## Al$_{2}$Mo$_{5}$Ti (space group R$\bar{3}$m), Ga-for-Al substitution ($\mathrm{Ga_{Al}}$), 1 of 8 replaced
r²SCAN results
energy of substitution: 0.25 eV